Simulation summary

[r²SCAN] Cu3 Rh2 in #166: modulus of rigidity = 88 GPa, Young's modulus (Y) = 231 GPa